crystal & system & method & time of maximum E_pot [fs] & displacement of the primary knock-on atom from its lattice site at maximum potential energy [Å] & shortest As-As interatomic distance in the supercell during the trajectory [Å] & minimum As–Ga distance reached in the cell [Å] & minimum As–In distance reached in the cell [Å] & shortest Ga-Ga interatomic distance in the supercell during the trajectory [Å] \\
\hline
InGaAs2 & recoiling As atom, CuAu-ordered zinc blende structure, bonded to 2 Ga and 2 In, 144-atom cell at 0 K, kicked along [-1 0.25 0.08], 41° from pointing at a bonded neighbour, on a line that passes 1.6 Å from the Ga atom 1.9 Å ahead, one trajectory after a recoil of 17.2 eV & r²SCAN molecular dynamics & 211.5 & 4.63 & 2.09 & 1.90 & 2.07 & 2.86 \\